Computed values

1. ZrRuFeSn (space group F$\bar{4}$3m), neutral Fe on the Sn site (FeSn), 32-atom cell: DFT-LDA (remark: doubtful: the moment doesn't fit the electron count, so bands are partly filled on this k-mesh) calculated energy of the lowest unoccupied state relative to the highest occupied state 0.000 eV
2. Yb$_{4}$H$_{4}$Br$_{3}$Cl (space group I4mm): DFT (PBEsol) formation energy from the elements -1.42 eV atom⁻¹
3. (010)-oriented Fe$_{3}$CoNi$_{6}$ surface (space group P2$_{1}$/m), 8.0 Å film: HSE06 hybrid DFT E$_{vac}$ − E$_{F}$ 4.20 eV
4. MgCo$_{6}$GaC$_{2}$ (space group Fm$\bar{3}$m), neutral Co on the Mg site (CoMg), 40-atom cell: DFT (PBEsol) electronic density of states near the Fermi level (within about 0.4 eV) 0.878 states/eV per atom, spin polarization near the Fermi level -23.31 %, maximum atom-resolved spin moment 2.229 μ_B